DFT-HSE06 predicts that the point defect Pd_Zr in m-ZrO₂ (net spin 0 μB at charge -2 and 1 μB at charge -3) (remark: the host also self-traps holes; such energies were too low in their lab check) has a vertical emission energy for radiative hole capture at charge state -3 of 2.88 eV. DFT-r2SCAN predicts that the point defect Ni_Ti in tetragonal SrTiO₃ (net spin 0 μB at charge 0 and 1 μB at charge -1) (remark: one charge is never the lowest (negative U); depends on the cell's size; may include a distortion of the host itself; such energies were too low in their lab check) has a vertical emission energy for radiative electron capture at charge state 0 of 0.45 eV and a vertical hole photoionization energy of the defect in charge state 0 of 1.85 eV. DFT-HSE06 predicts that the point defect Fe_Ti in anatase TiO₂ (space group I4₁/amd) (net spin 4 μB at charge +2 and 3 μB at charge +1) (remark: the same atoms are lower as another defect; the spin is unsure; such energies were too low in their lab check) has a vertical emission energy for radiative electron capture at charge state +2 of 1.73 eV. HISS gives Hᵢ-O_C in 4H-SiC (on the hexagonal site of C, net spin 0 μB at charge +3 and 1 μB at charge +2) (remark: one charge is never the lowest (negative U); the pair isn't bound at some charges; such values missed their lab check) a vertical emission energy for radiative electron capture at charge state +3 of 1.04 eV, an E_abs for electron photoemission to the conduction band from q = +2 (vertical) of 2.95 eV, a vertical emission energy for radiative hole capture at charge state +2 of 0.73 eV and a vertical hole photoionization energy of the defect in charge state +3 of 2.64 eV. DFT-r2SCAN predicts that Mg_Ga-Cd_Ga in GaN (net spin 1 μB at charge -1 and 0 μB at charge -2) (remark: the pair isn't bound at some charges; such energies were too low in their lab check) has a vertical emission energy for radiative electron capture at charge state -1 of 1.25 eV, an E_abs for electron photoemission to the conduction band from q = -2 (vertical) of 1.87 eV, a vertical emission energy for radiative hole capture at charge state -2 of 0.49 eV and a vertical hole photoionization energy of the defect in charge state -1 of 1.11 eV. DFT-r2SCAN gives C on O's site next to interstitial H in beta-Ga2O3 (space group C2/m) (on the O site with 3 Ga neighbours at a mean 1.91 Å, net spin 1 μB at charge 0 and 0 μB at charge -1) (remark: one charge is never the lowest (negative U); the host also self-traps holes; such energies were too low in their lab check) a vertical emission energy for radiative hole capture at charge state -1 of 0.74 eV and a vertical hole photoionization energy of the defect in charge state 0 of 2.76 eV. DFT-HSE06 predicts that Te_Si-As_Si in Si (net spin 1 μB at charge +2 and 0 μB at charge +1) (remark: it has rearranged away from the named sites; the pair isn't bound at some charges; such energies were too low in their lab check) has a vertical emission energy for radiative electron capture at charge state +2 of 0.76 eV and a vertical hole photoionization energy of the defect in charge state +2 of 0.38 eV. DFT-r2SCAN predicts that the point defect C_O in bixbyite In₂O₃ (space group Ia3̄) (net spin 1 μB at charge +5 and 0 μB at charge +4, in a metastable form at charge +4) (remark: it has rearranged away from the named sites; one charge is never the lowest (negative U); the same atoms are lower as another defect; an unsure charge correction; the host also self-traps holes; such energies were too low in their lab check) has a vertical emission energy for radiative hole capture at charge state +4 of 0.06 eV. HISS gives the point defect Co_La in A-La₂O₃ (net spin 6 μB at charge +2 and 5 μB at charge +1) (remark: the same atoms are lower as another defect; the spin is unsure; a lower electronic state was found; such values missed their lab check) a vertical emission energy for radiative electron capture at charge state +2 of 3.47 eV and an E_abs for electron photoemission to the conduction band from q = +1 (vertical) of 5.87 eV. DFT-HSE06 predicts that La on Zr's site next to a vacancy of O in HfZrO4 (space group Pc) (on the O site with 1 Hf + 2 Zr neighbours at a mean 2.11 Å, net spin 1 μB at charge -2 and 0 μB at charge -3) (remark: one charge is never the lowest (negative U); the host also self-traps holes; such energies were too low in their lab check) has a vertical emission energy for radiative hole capture at charge state -3 of 4.37 eV. DFT-HSE06 gives Oᵢ-Hᵢ in monoclinic HfO₂ (space group P2₁/c) (net spin 1 μB at charge +2 and 0 μB at charge +1, in a metastable form at charge +1) (remark: the pair isn't bound at some charges; one charge is only metastable; such energies were too low in their lab check) a vertical emission energy for radiative electron capture at charge state +2 of 3.21 eV. DD-r²SCAN predicts that the point defect Pt_C in cubic diamond (C) (net spin 2 μB at charge 0 and 3 μB at charge -1, in a metastable form at charge 0) (remark: such values missed their lab check) has a vertical emission energy for radiative electron capture at charge state 0 of 1.57 eV, an E_abs for electron photoemission to the conduction band from q = -1 (vertical) of 1.98 eV, a vertical emission energy for radiative hole capture at charge state -1 of 3.60 eV and a vertical hole photoionization energy of the defect in charge state 0 of 4.01 eV. DD-r²SCAN predicts that V_Ga-Si_As in GaAs (net spin 0 μB at charge -2 and 1 μB at charge -3) (remark: the pair isn't bound at some charges; such values missed their lab check) has a vertical emission energy for radiative electron capture at charge state -2 of 0.10 eV, an E_abs for electron photoemission to the conduction band from q = -3 (vertical) of 0.39 eV, a vertical emission energy for radiative hole capture at charge state -3 of 0.96 eV and a vertical hole photoionization energy of the defect in charge state -2 of 1.25 eV. DD-r²SCAN gives the point defect C_Al in alpha-Al₂O₃ (net spin 1 μB at charge +2 and 0 μB at charge +1) (remark: such values missed their lab check) a vertical emission energy for radiative electron capture at charge state +2 of 6.77 eV, an E_abs for electron photoemission to the conduction band from q = +1 (vertical) of 10.02 eV, a vertical emission energy for radiative hole capture at charge state +1 of 0.13 eV and a vertical hole photoionization energy of the defect in charge state +2 of 3.38 eV. DFT-HSE06 gives the point defect Ti_Al in AlAs (net spin 0 μB at charge +1 and 1 μB at charge 0) (remark: such energies were too low in their lab check) a vertical emission energy for radiative electron capture at charge state +1 of 1.25 eV, an E_abs for electron photoemission to the conduction band from q = 0 (vertical) of 1.62 eV, a vertical emission energy for radiative hole capture at charge state 0 of 0.47 eV and a vertical hole photoionization energy of the defect in charge state +1 of 0.83 eV. HISS predicts that Cu on Y's site in cubic Y2O3 (space group Ia-3) (on the Y site with 6 O neighbours at a mean 2.28 Å, net spin 2 μB at charge 0 and 1 μB at charge -1, in a metastable form at charge 0) (remark: the host also self-traps holes; such values missed their lab check) has a vertical emission energy for radiative hole capture at charge state -1 of 0.46 eV and a vertical hole photoionization energy of the defect in charge state 0 of 3.14 eV. DFT-HSE06 gives the point defect V_Ga in GaP (net spin 2 μB at charge -1 and 1 μB at charge -2) (remark: such energies were too low in their lab check) a vertical emission energy for radiative electron capture at charge state -1 of 1.20 eV, an E_abs for electron photoemission to the conduction band from q = -2 (vertical) of 1.63 eV, a vertical emission energy for radiative hole capture at charge state -2 of 0.63 eV and a vertical hole photoionization energy of the defect in charge state -1 of 1.06 eV. DD-r²SCAN gives V_Zn-Sn_Ga in InGaZnO₄ (space group P2/m) (with its cations ordered, net spin 1 μB at charge +2 and 0 μB at charge +1) (remark: one charge is never the lowest (negative U); such values missed their lab check) a vertical emission energy for radiative electron capture at charge state +2 of 0.82 eV, an E_abs for electron photoemission to the conduction band from q = +1 (vertical) of 3.93 eV, a vertical emission energy for radiative hole capture at charge state +1 of 0.16 eV and a vertical hole photoionization energy of the defect in charge state +2 of 3.26 eV. DFT-HSE06 predicts that Hᵢ-O_N in AlN (net spin 1 μB at charge +1 and 0 μB at charge 0) (remark: one charge is never the lowest (negative U); such energies were too low in their lab check) has a vertical emission energy for radiative electron capture at charge state +1 of 2.54 eV, an E_abs for electron photoemission to the conduction band from q = 0 (vertical) of 5.33 eV, a vertical emission energy for radiative hole capture at charge state 0 of 0.27 eV and a vertical hole photoionization energy of the defect in charge state +1 of 3.06 eV.